At the PBEsol ΔSCF on r2SCAN+rVV10 geometries level, a C atom (bonded to H and 2 C; C-C 1.37 to 1.44 Å) of intact adsorbed pyrrole on dried amorphous SiO2, with strained, exposed Si and 1.4 free OH per nm² (coverage 0.69 per nm²) (remark: not checked against measurements; one small patch, and a learned potential made the glass; the surface is metastable, as it has a lower form; less sure, as electrons probably drifted into a level that the hole pulls down) shows a core-level C 1s binding-energy shift (relative to C bonded to H and 2 C in gaseous pyrrole) of 1.57 eV.